Simulation summary

WMoS4, sheet, +6% uniaxial strain in its plane, at right angles to a shortest lattice vector; Stillinger-Weber (force field); lowest zone-center optical phonon frequency (negative if imaginary): 135.3 1/cm
AuAlTeSe (No. 129), -0.5% biaxial strain in the (001) plane; LDA; DOS near EF (about ±0.2 eV): 0.238 states/eV per atom
InAl₇P₈ (No. 160); PBEsol; formation energy from the elements: -0.5 eV/atom
Zn₃O₂S (No. 44), at 3 GPa; PBE (remark: doubtful); hole effective mass (harmonic mean over directions): 0.321 m₀